Within HSE06, the (001) surface of rhodium indium selenide (Rh4InSe8) (F-43m) (15.8 Å slab) is found to have a workfunction of 5.66 eV.

Within HSE06, Sb_Sn in SnGe5Si2 (I-4) (1 out of 5) (remark: doubtful: it includes the strain energy of another functional's geometry) is found to have an energy of substitution of 0.89 eV.